Simulation summary

PET-MAD-S 1.6 (machine-learned potential) run on Sn₂Si₃C₄Ge [P3m1, trigonal], ε = +1% along [112̄0], all other strain components zero finished: lowest optical phonon frequency at Γ (imaginary shown as negative) = 76.74 cm^-1
PBEsol run on Ta₂NbCN₂ [Pm, monoclinic] finished: lowest optical phonon frequency at Γ (imaginary shown as negative) = 131.7 cm^-1, electron-phonon coupling strength λ = 0.322, electron mean free path at 300 K = 9.088 nm
PBEsol run on MoPt2Cu [P4/mmm] finished: lowest optical phonon frequency at Γ (imaginary shown as negative) = 99.03 cm^-1
PBEsol run on AgPtCu [P4/nmm], on the lattice of CoPtCu finished: lowest optical phonon frequency at Γ (imaginary shown as negative) = 85.07 cm^-1
SG4 run on K₂CuI [Cmcm, orthorhombic] finished: lowest optical phonon frequency at Γ (imaginary shown as negative) = 18.51 cm^-1
MACE-MPA-0 (machine-learned potential) run on SrPdP [I4₁md, tetragonal], ε = -1.5% along [100], all other strain components zero finished: lowest optical phonon frequency at Γ (imaginary shown as negative) = 82.93 cm^-1
PET-MAD-S 1.6 (machine-learned potential) run on LaTlS₂ [R3̄m, rhombohedral] finished: lowest optical phonon frequency at Γ (imaginary shown as negative) = 38.54 cm^-1, mean κ_lat (T = 300 K) = 1.180 W/m·K, κ_lat ⊥ c at 300 K = 1.386 W/m·K, lattice contribution to the c-axis thermal conductivity at 300 K = 0.769 W/m·K, mean phonon thermal conductivity κph at 300 K, excluding phonon-isotope scattering = 1.184 W/m·K
WC run on TaPd [P4/mmm, tetragonal] finished: lowest optical phonon frequency at Γ (imaginary shown as negative) = 126.6 cm^-1
PBEsol run on Mg₄Pt₂GaSi [P6̄m2, hexagonal] finished: lowest optical phonon frequency at Γ (imaginary shown as negative) = 71.17 cm^-1, ρab (phonon-limited, 300 K) = 5.211 μΩ-cm, e-ph resistivity at 300 K (I ∥ c) = 129.8 μΩ-cm, electron-phonon coupling strength λ = 0.170, electron mean free path at 300 K = 26.17 nm
r2SCAN run on hexagonal diamond elemental silicon, under +4.5% shear between [11̄00] and [0001] finished: lowest optical phonon frequency at Γ (imaginary shown as negative) = 108.6 cm^-1
r2SCAN run on MgLaCuP2 [P3m1] finished: lowest optical phonon frequency at Γ (imaginary shown as negative) = 95.73 cm^-1, direction-averaged optical dielectric constant = 12.03, polarization-averaged long-wavelength refractive index = 3.468
MACE-MPA-0 (machine-learned potential) run on silver monoxide (AgO) [P4₂/mmc, tetragonal] finished: lowest optical phonon frequency at Γ (imaginary shown as negative) = 91.77 cm^-1
r2SCAN run on Ti₃SeS [Cmcm, orthorhombic], using the Zr₃SeS cell parameters finished: lowest optical phonon frequency at Γ (imaginary shown as negative) = 67.64 cm^-1
PET-MAD-S 1.6+D3(BJ) (machine-learned potential) run on Cu₂In₂S₃Te [C2, monoclinic], under +2.4% shear between [100] and [010] finished: lowest optical phonon frequency at Γ (imaginary shown as negative) = 58.97 cm^-1
PBEsol run on ZrZn₅ [Cmmm, orthorhombic] finished: lowest optical phonon frequency at Γ (imaginary shown as negative) = 87.99 cm^-1
LDA run on BTe [Fmm2] finished: lowest optical phonon frequency at Γ (imaginary shown as negative) = 83.71 cm^-1
GAM run on 2H-silver aluminum oxide, +1.5% (112̄0) biaxial strain finished: lowest optical phonon frequency at Γ (imaginary shown as negative) = 53.06 cm^-1, direction-averaged optical dielectric constant = 5.444, polarization-averaged long-wavelength refractive index = 2.333
PBEsol run on Pd₃MoSe₅ [R3, rhombohedral] finished: lowest optical phonon frequency at Γ (imaginary shown as negative) = 56.25 cm^-1
PBEsol run on AuSnAs [P3m1, trigonal] finished: lowest optical phonon frequency at Γ (imaginary shown as negative) = 96.78 cm^-1
WC run on MoCd₄ [Im3̄m, cubic], using the MoIn₄ cell parameters finished: lowest optical phonon frequency at Γ (imaginary shown as negative) = -44.44 cm^-1
r2SCAN run on MgCu2SnTe4 [I-42m] finished: lowest optical phonon frequency at Γ (imaginary shown as negative) = 48.83 cm^-1
rVV10 run on tin diiodide (SnI₂) [P3m1, trigonal] finished: lowest optical phonon frequency at Γ (imaginary shown as negative) = 16.45 cm^-1
r2SCAN run on Sc2MnNi2Sn [P-3m1], on the lattice of Sc2MnRu2Sn finished: lowest optical phonon frequency at Γ (imaginary shown as negative) = 90.57 cm^-1
HSE06+D3(BJ) run on ZrHf₂SSe₅ [P3m1, trigonal] finished: lowest optical phonon frequency at Γ (imaginary shown as negative) = 23.59 cm^-1
PBEsol run on Be2Mg2Se3Te [R3m], +1% uniaxial strain along [1-100] finished: lowest optical phonon frequency at Γ (imaginary shown as negative) = 21.52 cm^-1
PET-OMat-S (machine-learned potential) run on Ti₃FeAl₄ [P4/mmm, tetragonal], using the Mn₃FeAl₄ cell parameters (remark: doubtful: it relaxed to a cell whose proportions differ from the given one's by over 8%) finished: lowest optical phonon frequency at Γ (imaginary shown as negative) = 134.9 cm^-1
HSE06 run on LuCoIrGe₂ [I4̄m2, tetragonal], +1.5% (001) biaxial strain finished: lowest optical phonon frequency at Γ (imaginary shown as negative) = 92.11 cm^-1
LDA run on In2BiSbTe4 [P2/m] finished: lowest optical phonon frequency at Γ (imaginary shown as negative) = 35.60 cm^-1
HSE06 run on titanium(IV) selenide (TiSe₂) [P4₂/mnm, tetragonal] finished: lowest optical phonon frequency at Γ (imaginary shown as negative) = -68.07 cm^-1
PET-OMAD-S (machine-learned potential) run on CdGaBiTe [R3m, rhombohedral] (remark: metallic, and in good metals electrons carry most of the heat; the lattice part leaves out scattering by electrons, so may be too high) finished: lowest optical phonon frequency at Γ (imaginary shown as negative) = 27.55 cm^-1, mean κ_lat (T = 300 K) = 5.434 W/m·K, κ_lat ⊥ c at 300 K = 5.643 W/m·K, lattice contribution to the c-axis thermal conductivity at 300 K = 5.017 W/m·K, mean phonon thermal conductivity κph at 300 K, excluding phonon-isotope scattering = 5.496 W/m·K
LDA run on In₂AlGaSbAs₃ [Cm, monoclinic] finished: lowest optical phonon frequency at Γ (imaginary shown as negative) = 57.02 cm^-1
PBEsol run on NaAlSe₂ [C2, monoclinic], uniaxial strain ε = +1.2% along [010] finished: lowest optical phonon frequency at Γ (imaginary shown as negative) = 49.07 cm^-1, direction-averaged optical dielectric constant = 3.013, polarization-averaged long-wavelength refractive index = 1.736